Simulation summary

ZnAg2SiTe4 [I-4] | r2SCAN+rVV10 and r2SCAN | C16: -0.1 GPa
AlMg2BiO6 [R3] | r2SCAN meta-GGA | C15: -16.0 GPa
IrPTe [P213] | r2SCAN meta-GGA | C11: 365 GPa | C12: 69.8 GPa | C44: 95.0 GPa
Ga3AsTe2Se [Cm] | r2SCAN+rVV10 and r2SCAN | C46: 5.6 GPa
ZrSmF7 [P21] | r2SCAN meta-GGA | C11: 98.4 GPa | C12: 60.7 GPa | C13: 25.5 GPa | C22: 68.0 GPa | C23: 17.4 GPa | C33: 133 GPa
ordered Sn0.25Ge0.25Si0.5 [I-42d] | r2SCAN meta-GGA | C11: 124 GPa | C12: 47.2 GPa | C13: 47.6 GPa | C33: 122 GPa | C44: 62.9 GPa | C66: 62.8 GPa
Li3P7 [P212121] | r2SCAN meta-GGA | C11: 50.1 GPa | C12: 20.6 GPa | C13: 18.0 GPa | C22: 38.8 GPa | C23: 18.3 GPa | C33: 37.6 GPa
AlLaCaO4 [I4mm] | r2SCAN meta-GGA | C11: 284 GPa | C12: 99.0 GPa | C13: 132 GPa | C33: 230 GPa | C44: 103 GPa | C66: 120 GPa
Na2BaSi2O6 [P21] | r2SCAN meta-GGA | C44: 44.3 GPa | C55: 18.9 GPa | C66: 32.2 GPa | C15: -1.1 GPa | C25: -9.0 GPa | C35: -0.9 GPa
Ca8N4Se [F-43m] | r2SCAN meta-GGA | C11: 59.8 GPa | C12: 49.7 GPa | C44: 23.2 GPa
Ag2GaBS4 [I-4] | r2SCAN meta-GGA | C11: 112 GPa | C12: 68.6 GPa | C13: 69.5 GPa | C33: 94.3 GPa | C44: 18.6 GPa | C66: 36.2 GPa
Sc4MgCaS8 [R3m] | r2SCAN meta-GGA | C11: 103 GPa | C12: 59.4 GPa | C13: 52.8 GPa | C33: 99.6 GPa | C44: 13.0 GPa | C14: 7.4 GPa
SnZrMg2O6 [R3] | r2SCAN meta-GGA | C11: 307 GPa | C12: 124 GPa | C13: 102 GPa | C33: 269 GPa | C44: 99.6 GPa | C14: 3.6 GPa
Ag3P11 [Cm] | r2SCAN meta-GGA | C11: 158 GPa | C12: 22.6 GPa | C13: 34.4 GPa | C22: 106 GPa | C23: 39.2 GPa | C33: 85.4 GPa
RbZn2(BO3)Cl2 [R32] | r2SCAN meta-GGA | C11: 94.3 GPa | C12: 39.1 GPa | C13: 20.7 GPa | C33: 28.8 GPa | C44: 7.0 GPa | C14: 3.9 GPa
Ba2TeO5 [C2] | r2SCAN meta-GGA | C11: 71.7 GPa | C12: 30.0 GPa | C13: 24.5 GPa | C22: 55.3 GPa | C23: 45.6 GPa | C33: 54.0 GPa
Ba3Ge6O9N4 [P3] | r2SCAN meta-GGA | C11: 154 GPa | C12: 51.3 GPa | C13: 48.0 GPa | C33: 95.6 GPa | C44: 39.5 GPa | C14: 5.7 GPa
GdLa15O24 [C2] | r2SCAN and HSE06 | C46: -0.2 GPa
wurtzstannite MnCu2GeS4 | r2SCAN and PBEsol+U | C11: 121 GPa | C12: 58.7 GPa | C13: 50.5 GPa | C22: 114 GPa | C23: 50.2 GPa | C33: 144 GPa
BiZnSr2Sb [Cmc21] | r2SCAN+rVV10 and r2SCAN | C44: 16.5 GPa | C55: 29.1 GPa | C66: 34.2 GPa
magnesium hexafluoroantimonate [C2] | r2SCAN+rVV10 and r2SCAN | C46: -3.0 GPa
barium tetraborate [Pmn21] | r2SCAN meta-GGA | C11: 313 GPa | C12: 104 GPa | C13: 84.0 GPa | C22: 348 GPa | C23: 73.1 GPa | C33: 344 GPa
ScAs3O9 [Cc] | r2SCAN meta-GGA | C44: 30.1 GPa | C55: 28.0 GPa | C66: 40.8 GPa | C15: -11.4 GPa | C25: -2.3 GPa | C35: -2.8 GPa
Ti3NiZnMgO9 [P3] | r2SCAN+U and HSE06 | C15: -0.5 GPa
CaSn3S4 [Pm] | r2SCAN+rVV10 and r2SCAN | C46: 0.2 GPa
AlNiGd3S7 [P63] | r2SCAN and HSE06 | C11: 113 GPa | C12: 34.7 GPa | C13: 48.5 GPa | C33: 107 GPa | C44: 39.6 GPa
alpha-BiSeO3Cl | r2SCAN meta-GGA | C11: 22.7 GPa | C12: 11.8 GPa | C13: 20.0 GPa | C22: 67.8 GPa | C23: 17.2 GPa | C33: 49.6 GPa
V2La5O12 [C2] | PBEsol+U | C11: 250 GPa | C12: 98.5 GPa | C13: 111 GPa | C22: 186 GPa | C23: 81.3 GPa | C33: 205 GPa
Nd4MnOSe6 [P63mc] | r2SCAN and PBEsol+U | C11: 111 GPa | C12: 55.6 GPa | C13: 45.8 GPa | C33: 129 GPa | C44: 28.4 GPa
HgMg2Te3 [Cc] | r2SCAN+rVV10 and r2SCAN | C44: 11.2 GPa | C55: 11.3 GPa | C66: 14.9 GPa | C15: 5.0 GPa | C25: -5.3 GPa | C35: -0.3 GPa
Sc5CuS8 [F-43m] | r2SCAN meta-GGA | C11: 107 GPa | C12: 66.5 GPa | C44: 34.9 GPa
Cu2Al2TeS3 [C2] | r2SCAN meta-GGA | C44: 46.1 GPa | C55: 31.2 GPa | C66: 47.3 GPa | C15: -12.9 GPa | C25: 1.6 GPa | C35: 14.1 GPa